Computed values

Formula; Symmetry; Functional; Result
BiAsSe3; P21/m, No. 11; r2SCAN+rVV10; "modulus of the arsenic nuclear quadrupole coupling e²Qq/h 74.6 MHz; highest zero-field quadrupole resonance frequency of the As nuclei 38.5 MHz"
RhNiRbBr6; P312, No. 149; r2SCAN+U+rVV10; "modulus of the nickel nuclear quadrupole coupling e²Qq/h 1.94 MHz; highest zero-field quadrupole resonance frequency of the Ni nuclei 0.968 MHz; zz component of the Rh electric-field-gradient tensor in its principal axis system 1.14 ×10²¹ V/m²; quadrupole asymmetry parameter for rhodium 0.00; zz component of the Br electric-field-gradient tensor in its principal axis system 32.9 ×10²¹ V/m²; quadrupole asymmetry parameter for bromine 0.92"
Bi3SnZnLa2; P-4m2, No. 115; r2SCAN+rVV10; "modulus of the zinc nuclear quadrupole coupling e²Qq/h 3.66 MHz; highest zero-field quadrupole resonance frequency of the Zn nuclei 1.10 MHz; zz component of the Sn electric-field-gradient tensor in its principal axis system -32.4 ×10²¹ V/m²; quadrupole asymmetry parameter for tin 0.00"
InLaSb2; P4/mmm, No. 123; r2SCAN+rVV10; "modulus of the indium nuclear quadrupole coupling e²Qq/h 107 MHz; highest zero-field quadrupole resonance frequency of the In nuclei 17.9 MHz; zz component of the Sb electric-field-gradient tensor in its principal axis system 30.7 ×10²¹ V/m²; quadrupole asymmetry parameter for antimony 0.04; modulus of the antimony nuclear quadrupole coupling e²Qq/h 403 MHz; highest zero-field quadrupole resonance frequency of the Sb nuclei 121 MHz"
ZnPtBa; P63/mmc, No. 194; r²SCAN; "modulus of the zinc nuclear quadrupole coupling e²Qq/h 27.8 MHz; highest zero-field quadrupole resonance frequency of the Zn nuclei 8.34 MHz"
tavorite lithium nickel fluorosulfate; -; r2SCAN+U; "modulus of the sulfur nuclear quadrupole coupling e²Qq/h 1.63 MHz; highest zero-field quadrupole resonance frequency of the S nuclei 0.837 MHz; zz component of the F electric-field-gradient tensor in its principal axis system 8.76 ×10²¹ V/m²; quadrupole asymmetry parameter for fluorine 0.80"
CrScC2; P63/mmc, No. 194; r²SCAN; "modulus of the chromium nuclear quadrupole coupling e²Qq/h 20.3 MHz; highest zero-field quadrupole resonance frequency of the Cr nuclei 10.2 MHz; zz component of the C electric-field-gradient tensor in its principal axis system 0.80 ×10²¹ V/m²; quadrupole asymmetry parameter for carbon 0.07"
Ta3TiSc4N8; R-3m, No. 166; r²SCAN; "modulus of the tantalum nuclear quadrupole coupling e²Qq/h 283 MHz; highest zero-field quadrupole resonance frequency of the Ta nuclei 55.4 MHz"
Mn2As3; R-3c; r²SCAN; "modulus of the arsenic nuclear quadrupole coupling e²Qq/h 104 MHz; highest zero-field quadrupole resonance frequency of the As nuclei 53.2 MHz"
C13H13Cl2CuN3OS; P-1, No. 2; r2SCAN+rVV10; "modulus of the oxygen nuclear quadrupole coupling e²Qq/h 7.21 MHz; highest zero-field quadrupole resonance frequency of the O nuclei 1.93 MHz; zz component of the S electric-field-gradient tensor in its principal axis system -25.2 ×10²¹ V/m²; quadrupole asymmetry parameter for sulfur 0.68; modulus of the sulfur nuclear quadrupole coupling e²Qq/h 42.4 MHz; highest zero-field quadrupole resonance frequency of the S nuclei 22.7 MHz"
K3LaTh2Te6; C2/m; r2SCAN+rVV10; "modulus of the thorium nuclear quadrupole coupling e²Qq/h 175 MHz; highest zero-field quadrupole resonance frequency of the Th nuclei 52.5 MHz"
Al2Ga9Zn; P4/mmm, No. 123; r²SCAN; "modulus of the aluminum nuclear quadrupole coupling e²Qq/h 4.27 MHz; highest zero-field quadrupole resonance frequency of the Al nuclei 1.28 MHz"
Sr2PtZnN; P21/m; r²SCAN; "modulus of the nitrogen nuclear quadrupole coupling e²Qq/h 1.17 MHz; highest zero-field quadrupole resonance frequency of the N nuclei 1.01 MHz"
MgInAlO4; P4122; r²SCAN; "modulus of the indium nuclear quadrupole coupling e²Qq/h 53.2 MHz; highest zero-field quadrupole resonance frequency of the In nuclei 8.86 MHz; zz component of the Al electric-field-gradient tensor in its principal axis system 0.55 ×10²¹ V/m²; quadrupole asymmetry parameter for aluminum 0.92; modulus of the aluminum nuclear quadrupole coupling e²Qq/h 1.96 MHz; highest zero-field quadrupole resonance frequency of the Al nuclei 0.526 MHz"
Cr2MnGeTe6; R3, No. 146; r2SCAN+rVV10; "modulus of the germanium nuclear quadrupole coupling e²Qq/h 7.24 MHz; highest zero-field quadrupole resonance frequency of the Ge nuclei 1.21 MHz"
Al3Pu2Ge; R-3m, No. 166; r²SCAN; "modulus of the germanium nuclear quadrupole coupling e²Qq/h 26.1 MHz; highest zero-field quadrupole resonance frequency of the Ge nuclei 4.34 MHz"